LDA run on O₅VW (No. 31), -1.2% biaxial strain in the (001) plane finished: total magnetic moment per atom = 0.1 Bohr magnetons per atom